Calculated properties

vdW-DF2 predicts that NH3 adsorbed on bare Re(0001) (coverage 0.95 per nm², intact) has a shortest N_ads–Re_surf bond distance of 2.37 Å.